DFT results

We ran r²SCAN+rVV10 on monoclinic Ga3Se4 (#3) and found that its formation energy is -0.61 eV per atom.

When Ba2LaGaS5 (Pnma) is calculated with r²SCAN, the formation energy is -2.09 eV per atom.

We ran r²SCAN+U+rVV10 on orthorhombic FeScSb2O6 (#71) and found that its formation energy is -1.95 eV per atom.

We ran r²SCAN+rVV10 on trigonal Cs3Er2Br3Cl6 (#164) and found that its formation energy is -2.44 eV per atom.

We ran r²SCAN on InTi3N5 (P4/nmm) and found that its formation energy is -1.25 eV per atom.

We ran r²SCAN+U on cubic La3TiO6 (#216) and found that its formation energy is -3.32 eV per atom.

We ran r²SCAN+rVV10 on AlO(NO3) (Pmn21) (no spin) and found that its formation energy is -1.45 eV per atom.

When orthorhombic LaBiZnO4 (#29) is calculated with r²SCAN+rVV10, the formation energy is -2.26 eV per atom.